DFT results

When Mg₃SeS₂ (Cc, monoclinic) is calculated with r2SCAN, the mass per unit volume is 2.51 g/cm^3, the energy relative to the most stable decomposition products is 27 meV atom⁻¹ and the cohesion energy is 3.84 eV atom⁻¹.
We ran r2SCAN on Sc₃ZrN₃ (C2/m, monoclinic) and found that its V/N is 13.4 Å³ per atom.
When trigonal BaSi₂ is calculated with PBEsol with the coupling to phonons, the Sommerfeld constant γ is 3.39 mJ/(mol K²).
We ran G0W0 from r2SCAN on BaGe₄O₉ (P321, trigonal) (start: r²SCAN, carriers: electrons) and found that its G0W0 electron effective mass along the lightest direction is 0.36 m_e, its largest principal electron effective mass (G₀W₀) is 0.37 m_e, its assured electron density-of-states effective mass (G0W0) is 0.36 m_e, its electron Fermi-surface complexity factor from one-shot GW is 1 and its assured electron complexity factor (G0W0) is 1.